Formula & Symmetry & Method & Heat of formation [eV per atom] \\
\hline
CsRbPdH2 & Cmcm & MACE-MPA-0 (machine-learned potential) & -0.3 \\